B6C (space group R-3m) by HSE06+SOC -> n_i(300 K) 3.9e+18 per cm³, n_i(600 K) 3.7e+19 per cm³, n_i(900 K) 9.4e+19 per cm³